Simulation summary

* P (phosphorus), two-dimensional crystal: r2SCAN E$_{vac}$ − E$_{CBM}$ 4.2 eV
* Pt$_{4}$Pd$_{2}$Si$_{3}$ (Amm2, orthorhombic): AM05 mean density of states in a window of roughly ±0.4 eV centred on E$_{F}$ 0.211 states/eV per atom
* MgCdZnO$_{3}$ (P3m1, trigonal): MACE-MPA-0 (machine-learned potential) elastic stiffness constant C$_{44}$ 26.10 GPa
* Pb2SnSiO6 (R-3): HSE06@PBE calculated band-gap energy 3.0 eV
* FePtNi$_{6}$ (Fm$\bar{3}$m, cubic), substitutional Cu on the Fe site (Cu$_\text{Fe}$), site fraction 1/4: r2SCAN (remark: doubtful: it includes the strain energy of another functional's geometry) substitution energy 0.4 eV
* HfSTe, neutral Te vacancy (V$_\text{Te}$) in a sheet, +2% in-plane biaxial strain, 36-atom supercell: PBE vertical height h between the lowest and highest atoms 3.340 Å, average outward displacement of the defect's nearest neighbors 0.355 Å, maximum host-atom displacement Δr$_{max}$ 0.367 Å
* La$_{3}$ScO$_{6}$ (R3, rhombohedral): AM05 average electron effective mass 0.83 m₀
* TiSnSe$_{4}$ (Pmn2$_{1}$, orthorhombic): optB88-vdW formation energy per atom -0.7 eV/atom